[r2SCAN+rVV10] H-terminated Si(110) (one H per surface Si atom), etch step (*Si)(*SiH)SiBr2 + HBr(g) → (*SiH)SiBr3 + *SiH (HBr breaking the Si-Si back bond; once the site has reacted with 1 HBr), 1.25 nm² surface cell: zero-point correction to the activation barrier (from the adsorbed state) = -0.03 eV, zero-point correction to the transition-state energy (relative to the separated reactants) = 0.00 eV, zero-point correction to the adsorption energy before reaction = 0.03 eV, zero-point correction to the reaction energy (from the separated reactants to the product) = 0.08 eV
[r2SCAN+rVV10] Ge(111), with one H on each top Ge atom, etch step (*Ge)SiH2(OH) + HF(g) → *GeH + SiH2F(OH)(g) (HF breaking the last Si-Ge back bond), 1.25 nm² cell: zero-point correction to the activation barrier (from the adsorbed state) = -0.12 eV, zero-point correction to the transition-state energy (relative to the separated reactants) = -0.03 eV, zero-point correction to the adsorption energy before reaction = 0.08 eV, zero-point correction to the reaction energy (from the separated reactants to the separated products) = 0.01 eV
[r2SCAN+rVV10] α-cristobalite SiO2(101) slab with 4.9 single Si–OH groups per square nanometer of surface, reaction Ta-O-H* + ZnEt2 → Ta-O-ZnEt* + C2H6 (next cycle's ligand exchange; following O-H* + TaCl5 → O-TaCl4* + HCl and then O-TaCl4* + H2O → O-TaCl3(OH)* + HCl and then O-TaCl3(OH)* + H2O → O-TaCl2(OH)2* + HCl and then O-TaCl2(OH)2* + H2O → O-TaCl(OH)3* + HCl and then O-TaCl(OH)3* + H2O → O-Ta(OH)4* + HCl; the grafted Ta is bonded to one O and one OH of the surface), 1.63 nm² supercell: zero-point correction to the activation barrier (from the adsorbed state) = -0.10 eV, zero-point correction to the transition-state energy (relative to the separated reactants) = -0.06 eV, zero-point correction to the adsorption energy before reaction = 0.04 eV, zero-point correction to the reaction energy (from the separated reactants to the separated products) = 0.06 eV
[r2SCAN+rVV10] amorphous Si2N2O with 1.7 NH2, 3.4 OH and 3.4 NH per nm², etch step (*NH)(*O)Si(OH)2 + H2O(g) + H2O(g) → (*NH)Si(OH)3 + *OH + H2O(g) (H2O breaking the Si-O back bond, with a second H2O as the proton's relay; once the site has reacted with 1 H2O), at the Si that starts bonded to O at 1.62, O at 1.63, O at 1.66 and N at 1.71 Å, whose 1.66 Å bond breaks, 1.18 nm² cell (remark: one patch of a glass that a learned potential made; one site of one small amorphous model; the saddle covers only a later part of the step; the surface is metastable, as it has a lower form): zero-point correction to the activation barrier (from the adsorbed state) = -0.11 eV, zero-point correction to the transition-state energy (relative to the separated reactants) = 0.10 eV